DFT results

TlYHgS3 (space group Cmcm) by HSE06 -> calculated band gap 2.19 eV
Ca3MnN4 (space group Pmn21) by HSE06 -> calculated band gap 1.27 eV
ScHf2Ni4Si4 (space group Immm) by r2SCAN -> calculated band gap 0.00 eV
CaPd4SnP2 (space group P4/mmm) by r2SCAN -> calculated band gap 0.00 eV
C16H15BrN2O2 (space group Cc) by HSE06 -> calculated band gap 2.13 eV
CaSn2Se3 (space group Immm) by HSE06 -> calculated band gap 0.75 eV
PbPuBr6 (space group C2/m) by r2SCAN+rVV10 -> calculated band gap 0.51 eV
C12H11IN2S (space group Cc) by r2SCAN+rVV10 -> calculated band gap 3.17 eV
BaTe2O6 (space group Cmcm) by r2SCAN -> calculated band gap 2.52 eV
ZnMnRuO6 (space group P42nm) by r2SCAN+U -> calculated band gap 0.21 eV
GdBi2O4At (space group P4/mmm) by r2SCAN -> calculated band gap 0.90 eV
Sr5InSe6 (space group C2/m) by HSE06 -> calculated band gap 0.63 eV
Pt6Ga8Si (space group R-3) by r2SCAN -> calculated band gap 0.00 eV
Na3Cr3SiSe8 (space group R-3m) by r2SCAN -> calculated band gap 0.92 eV
TiV2C (space group Cmcm) by r2SCAN -> calculated band gap 0.00 eV
Li4MnI6F (space group F-43m) by HSE06 -> calculated band gap 0.00 eV
Ba2TaMoO6 (space group Fm-3m) by HSE06 -> calculated band gap 1.58 eV
CuS2Cl6 (space group P-1) by HSE06 -> calculated band gap 2.08 eV
Fr3PuO4(OH)2·3H2O (space group C2/c) by r2SCAN+U -> calculated band gap 2.63 eV
TaPt6Cu (space group P4/mmm) by r2SCAN -> calculated band gap 0.00 eV
Ni2FeSi (space group P4/mmm) by HSE06 -> calculated band gap 0.00 eV
AgPSe2 (space group P212121) by HSE06 -> calculated band gap 1.91 eV
TaNbSi (space group Fmmm) by r2SCAN -> calculated band gap 0.00 eV
Cu3ScS3 (space group R-3) by HSE06 -> calculated band gap 1.95 eV; vs observed: Cu3ScS3 (trigonal, P-3): band gap = 1.86 eV (thermal gap from conductivity)